Simulation summary

(331)-oriented TiRuTe surface (F-43m) by DFT-r2SCAN (remark: may be polar) -> surface energy per unit area 1.59 J/m²